First-principles data

NH2- and H-passivated Si(100)-2×1 (one of each per dimer, NH2 lining one side of the row and H the other), surface N atom (bonded to H and Si, and to Si of the adsorbate; donating an H bond to N; 0.1 Å below the adsorbate-free surface's top heavy atom) beside the adsorbed product of the step N-H* + SiH2Cl2 → N-SiH2Cl* + HCl, adsorbate coverage of 0.85 per nm²
functional: PBEsol ΔSCF on r2SCAN+rVV10 geometries
remark: its lab check passed, but had no case like this; the product may have lower forms
core-level N 1s binding energy (from the vacuum level of the adsorbate-free surface, calibrated to one measured line): 402.09 eV